According to r²SCAN+rVV10, Ti-doped m-Hf$_{0.25}$Zr$_{0.75}$O$_{2}$ (P21/c), 3.12 cat% Ti (cell and ions relaxed to zero stress, single Zr$_{24}$Hf$_{7}$TiO$_{64}$ SQS cell) has a monoclinic angle β of 99.2 deg and a volume per cation of 34.69 Å³.